polar orthorhombic (Pca21) HfO2 with Al on 6.25% of the cation sites and Nb on 6.25% of the cation sites, (001) film at -2% biaxial strain, one quasi-random Hf28Al2Nb2O64 cell, single domain, axis 1 the long one and 3 along the polarization as counted from fluorite by r2SCAN+rVV10 (remark: not checked against measurements) => piezoelectric constant e33 -0.79 C/m², piezoelectric constant e31 -1.30 C/m², piezoelectric constant e32 -1.59 C/m², piezoelectric constant e15 -0.19 C/m², piezoelectric constant e24 0.66 C/m²
Si-doped polar orthorhombic Hf₀.₅Zr₀.₅O₂ (Pca2₁) with Si on 9.38% of cation sites, σ = 0, Zr₁₅Hf₁₄Si₃O₆₄ SQS (one configuration), monodomain, direction 1 = longest axis, direction 3 = +P defined from the fluorite structure by DFT (LDA) (remark: not checked against measurements; functionals disagree widely) => piezoelectric constant e33 -1.87 C/m²
cation-codoped polar orthorhombic ZrO₂ containing Gd (3.12% of cation sites) and Ta (3.12% of cation sites), σ = 0, Zr₃₀GdTaO₆₄ SQS (one configuration), monodomain, direction 1 = longest axis, direction 3 = +P defined from the fluorite structure by r2SCAN+rVV10 (remark: not checked against measurements) => piezoelectric constant e33 -1.73 C/m², piezoelectric constant e31 -1.81 C/m², piezoelectric constant e32 -1.92 C/m², piezoelectric constant e15 -0.26 C/m², piezoelectric constant e24 0.75 C/m²
Sn-doped polar orthorhombic Hf₀.₅Zr₀.₅O₂ (Pca2₁) with Sn on 6.25% of cation sites, (111)-oriented film, ε = 0% (biaxial), one Hf₁₅Zr₁₅Sn₂O₆₄ special quasirandom structure, monodomain, x1 along the long cell axis, x3 along P referenced to fluorite by DFT (LDA) (remark: not checked against measurements) => piezoelectric constant e33 -1.79 C/m², piezoelectric constant e31 -1.57 C/m², piezoelectric constant e32 -1.61 C/m², piezoelectric constant e15 -0.23 C/m², piezoelectric constant e24 0.66 C/m²
Si-doped, O-deficient polar orthorhombic Pca2_1 HfO₂ with Si on 6.25% of cation sites and uncompensated vacancies on 1.56% of O sites, σ = 0, Hf₃₀Si₂O₆₃ SQS (one configuration), monodomain, direction 1 = longest axis, direction 3 = +P defined from the fluorite structure by DFT (LDA) (remark: not checked against measurements) => piezoelectric constant e33 -1.71 C/m², piezoelectric constant e31 -1.45 C/m², piezoelectric constant e32 -1.25 C/m², piezoelectric constant e15 -0.27 C/m², piezoelectric constant e24 0.90 C/m²
wurtzite GaN with Mg on 4.17% of the cation sites and O on 4.17% of the anion sites, stress-free, one quasi-random Ga46Mg2N46O2 cell, single domain by DFT-r2SCAN (remark: not checked against measurements) => piezoelectric constant e33 0.77 C/m², piezoelectric constant e31 -0.42 C/m², piezoelectric constant e15 -0.29 C/m², piezoelectric constant e31,f of a clamped film -0.62 C/m²
wurtzite AlN with Ti on 8.33% of the cation sites and C on 8.33% of the anion sites, stress-free, one quasi-random Al44Ti4C4N44 cell, single domain by r2SCAN+rVV10 (remark: not checked against measurements) => piezoelectric constant e33 1.77 C/m², piezoelectric constant e31 -0.61 C/m², piezoelectric constant e15 -0.25 C/m², piezoelectric constant e31,f of a clamped film -1.24 C/m²
yttrium- and cerium-doped Pca2_1 ZrO₂ with the two dopants on 12.5% and 6.25% of the cation sites respectively and 3.12% of the O sites vacant for charge compensation, σ = 0, Zr₂₆Y₄Ce₂O₆₂ SQS (one configuration), monodomain, direction 1 = longest axis, direction 3 = +P defined from the fluorite structure by DFT-HSE06 (remark: not checked against measurements; the polar phase is strongly distorted) => piezoelectric constant e33 -0.40 C/m², piezoelectric constant e31 -0.26 C/m², piezoelectric constant e32 -0.81 C/m², piezoelectric constant e15 0.06 C/m², piezoelectric constant e24 0.72 C/m²
wurtzite AlN with 8.33% Mg and 4.17% Ta on the cation sublattice, σ = 0, monodomain, single SQS configuration, Al₄₂Mg₄Ta₂N₄₈ by DFT-HSE06 (remark: not checked against measurements) => piezoelectric constant e33 1.73 C/m², piezoelectric constant e31 -0.60 C/m², piezoelectric constant e15 -0.30 C/m², piezoelectric constant e31,f of a clamped film -1.21 C/m²
aluminum- and gallium-doped Pca2_1 ZrO₂ with the two dopants on 3.12% and 3.12% of the cation sites respectively and 1.56% of the O sites vacant for charge compensation, σ = 0, Zr₃₀AlGaO₆₃ SQS (one configuration), monodomain, direction 1 = longest axis, direction 3 = +P defined from the fluorite structure by DFT-HSE06 (remark: not checked against measurements; functionals disagree widely) => piezoelectric constant e33 -1.07 C/m²
Sc-doped polar orthorhombic ZrO₂ (Pca2₁) with Sc on 6.25% of cation sites and charge-compensating vacancies on 1.56% of O sites, (111)-oriented film, ε = +3% (biaxial), one Zr₃₀Sc₂O₆₃ special quasirandom structure, monodomain, x1 along the long cell axis, x3 along P referenced to fluorite by DFT-r2SCAN (remark: not checked against measurements; the polar phase is strongly distorted) => piezoelectric constant e33 -2.83 C/m², piezoelectric constant e31 -5.09 C/m², piezoelectric constant e32 -4.24 C/m², piezoelectric constant e15 -0.38 C/m², piezoelectric constant e24 1.10 C/m²
wurtzite GaN doped with 8.33% Gd on the cation sites, (0001) growth plane, +2% biaxial strain, one quasi-random Ga₄₄Gd₄N₄₈ simulation cell, free of domain walls by r2SCAN+rVV10 (remark: not checked against measurements) => piezoelectric constant e33 1.34 C/m², piezoelectric constant e31 -0.32 C/m², piezoelectric constant e15 -0.20 C/m², piezoelectric constant e31,f of a clamped film -0.75 C/m²